| compound | symmetry | system | observed | theory | remark | calculated min. direct gap [eV] |
|---|---|---|---|---|---|---|
| AsSBr | P-1 | - | - | MN15 | doubtful: the cells may differ in a second way, such as a distortion that only some of them made, so their differences needn't come from the stated change | 3.558 |
| ordered MgS0.5Te0.5 | Pmc21 | - | - | r²SCAN50 | - | 5.402 |
| In2AlP2As | P3m1 | -1.6% (0001) biaxial strain | - | r²SCAN | - | 1.047 |
| C11H12FIN4O3 | P1 | - | - | TASK | - | 3.751 |
| Sr4Ga6O12S | I-43m | +1.5% biaxial strain in the (001) plane | - | GGA-PBEsol | - | 2.469 |
| Pb2HfSe4 | I4/mmm | - | - | SCAN+rVV10 | - | 0.639 |
| Sr3Al3Si2SbO14 | P321 | -0.75% (0001) biaxial strain | - | RS-DDH | - | 7.566 |
| AlSiO3 | P-31m | +1% biaxial strain in the (0001) plane | - | r²SCAN-L | - | 5.847 |
| NaLiZnSe2 | P3m1 | - | - | TPSSh | - | 2.018 |
| ordered AlP0.4As0.6 | I-4m2 | P = 4 GPa | - | GGA-PBEsol | - | 1.332 |
| ordered GaSe0.75S0.25 | P3m1 | - | - | HSE06@PBE | - | 1.842 |
| gallium sesquiselenide (Ga2Se3) | P61 | - | Ga2Se3 (α, sphalerite, F-43m): smallest direct gap = 2.1 eV | evGW@r²SCAN | - | 2.544 |